Simulation summary

At the ωB97M-V//ωB97X-D3(BJ) level, gaseous GeCl2(SMe2) (name: dichloro(dimethyl sulfide)germanium) shows a Cl 3p character of the vertically ionized orbital of 32 %, a Ge 4s character of the vertically ionized orbital of 24 %, a Ge 4p character of the vertically ionized orbital of 22 %, a S 3p character of the vertically ionized orbital of 16 % and a r<sub>rms</sub> of the orbital vacated on vertical ionisation of 2.2 Å.
At the ωB97M-V//ωB97X-D3(BJ) level, gaseous TaCl5(CO) (name: carbonylpentachlorotantalum) shows a Cl 3p character of the vertically ionized orbital of 100 % and a r<sub>rms</sub> of the orbital vacated on vertical ionisation of 2.5 Å.
According to ωB97M-V//ωB97X-D3(BJ), gaseous CuHCl (name: chlorohydridocopper) has a Cl 3p character of the vertically ionized orbital of 91 %, a Cu 3d character of the vertically ionized orbital of 8 % and a r<sub>rms</sub> of the orbital vacated on vertical ionisation of 1.3 Å.
At the ωB97M-V//ωB97X-D3(BJ) level, gaseous SiF3Cl (name: chlorotrifluorosilane) shows a Cl 3p character of the vertically ionized orbital of 90 %, a F 2p character of the vertically ionized orbital of 8 % and a r<sub>rms</sub> of the orbital vacated on vertical ionisation of 1.3 Å.
According to ωB97M-V//ωB97X-D3(BJ), gaseous NiCl2(NMe3) (name: dichloro(trimethylamine)nickel) (remark: spin-contaminated) has a Cl 3p character of the vertically ionized orbital of 35 %, a N 2p character of the vertically ionized orbital of 31 %, a Ni 3d character of the vertically ionized orbital of 19 %, a H 1s character of the vertically ionized orbital of 8 % and a r<sub>rms</sub> of the orbital vacated on vertical ionisation of 2.1 Å.
According to ωB97M-V//ωB97X-D3(BJ), gaseous GeCl2Br (name: bromodichlorogermyl radical) has a Cl 3p character of the vertically ionized orbital of 29 %, a Ge 4p character of the vertically ionized orbital of 24 %, a Ge 4s character of the vertically ionized orbital of 23 %, a Br 4p character of the vertically ionized orbital of 20 % and a r<sub>rms</sub> of the orbital vacated on vertical ionisation of 2.1 Å.
According to ωB97M-V//ωB97X-D3(BJ), gaseous AuCl(CO) (name: carbonylchlorogold) has a Cl 3p character of the vertically ionized orbital of 85 %, an Au 5d character of the vertically ionized orbital of 10 % and a r<sub>rms</sub> of the orbital vacated on vertical ionisation of 1.6 Å.
According to ωB97M-V//ωB97X-D3(BJ), gaseous SnCl2(OMe) (name: dichloro(methoxo)tin) has a Cl 3p character of the vertically ionized orbital of 28 %, a Sn 5s character of the vertically ionized orbital of 28 %, a Sn 5p character of the vertically ionized orbital of 22 %, an O 2p character of the vertically ionized orbital of 15 %, a vacated-MO fraction outside the free atoms' occupied AO shells (vertical ionization) of 4 % and a r<sub>rms</sub> of the orbital vacated on vertical ionisation of 2.1 Å.
At the ωB97M-V//ωB97X-D3(BJ) level, gaseous Co(SiCl3)(CO)2 (name: dicarbonyl(trichlorosilyl)cobalt) (remark: a ground state's spin is unsure; spin-contaminated) shows a Cl 3p character of the vertically ionized orbital of 26 %, a Si 3p character of the vertically ionized orbital of 20 %, a Si 3s character of the vertically ionized orbital of 14 %, a Co 3d character of the vertically ionized orbital of 14 %, a Co 4s character of the vertically ionized orbital of 9 % and a C 2p character of the vertically ionized orbital of 5 %.
At the ωB97M-V//ωB97X-D3(BJ) level, gaseous BeCl2 (name: beryllium dichloride) shows a Cl 3p character of the vertically ionized orbital of 100 % and a r<sub>rms</sub> of the orbital vacated on vertical ionisation of 2.1 Å.
At the ωB97M-V//ωB97X-D3(BJ) level, gaseous InCl3(OMe2) (name: trichloro(dimethyl ether)indium) shows a Cl 3p character of the vertically ionized orbital of 99 % and a r<sub>rms</sub> of the orbital vacated on vertical ionisation of 1.9 Å.
According to ωB97M-V//ωB97X-D3(BJ), gaseous InMe2(SiCl3) (name: dimethyl(trichlorosilyl)indium) has a Cl 3p character of the vertically ionized orbital of 31 %, a C 2p character of the vertically ionized orbital of 18 %, a Si 3p character of the vertically ionized orbital of 17 %, an In 5p character of the vertically ionized orbital of 16 %, a Si 3s character of the vertically ionized orbital of 9 % and a vacated-MO fraction outside the free atoms' occupied AO shells (vertical ionization) of 6 %.
According to ωB97M-V//ωB97X-D3(BJ), gaseous NbF2Cl3 (name: trichlorodifluoroniobium) has a Cl 3p character of the vertically ionized orbital of 85 %, a F 2p character of the vertically ionized orbital of 12 % and a r<sub>rms</sub> of the orbital vacated on vertical ionisation of 1.5 Å.
According to ωB97M-V//ωB97X-D3(BJ), gaseous TaCl5(NCMe) (name: (acetonitrile)pentachlorotantalum) has a Cl 3p character of the vertically ionized orbital of 100 % and a r<sub>rms</sub> of the orbital vacated on vertical ionisation of 2.5 Å.
According to ωB97M-V//ωB97X-D3(BJ), gaseous SnCl2(CO) (name: carbonyldichlorotin) has a Cl 3p character of the vertically ionized orbital of 49 %, a Sn 5s character of the vertically ionized orbital of 29 %, a Sn 5p character of the vertically ionized orbital of 19 % and a r<sub>rms</sub> of the orbital vacated on vertical ionisation of 2.1 Å.
At the ωB97M-V//ωB97X-D3(BJ) level, gaseous FeCl3 (name: iron trichloride) shows a Cl 3p character of the vertically ionized orbital of 100 % and a r<sub>rms</sub> of the orbital vacated on vertical ionisation of 2.4 Å.
According to ωB97M-V//ωB97X-D3(BJ), gaseous IrFCl3 (name: trichlorofluoroiridium) (remark: spin-contaminated) has a Cl 3p character of the vertically ionized orbital of 72 %, an Ir 5d character of the vertically ionized orbital of 28 % and a r<sub>rms</sub> of the orbital vacated on vertical ionisation of 1.8 Å.
At the ωB97M-V//ωB97X-D3(BJ) level, gaseous SiCl4(PMe3) (name: tetrachloro(trimethylphosphine)silicon) shows a Cl 3p character of the vertically ionized orbital of 44 %, a P 3p character of the vertically ionized orbital of 32 %, a C 2p character of the vertically ionized orbital of 7 %, a P 3s character of the vertically ionized orbital of 6 %, a H 1s character of the vertically ionized orbital of 4 % and a r<sub>rms</sub> of the orbital vacated on vertical ionisation of 2.2 Å.
At the ωB97M-V//ωB97X-D3(BJ) level, gaseous WF3Cl3 (name: trichlorotrifluorotungsten) shows a Cl 3p character of the vertically ionized orbital of 99 % and a r<sub>rms</sub> of the orbital vacated on vertical ionisation of 2.2 Å.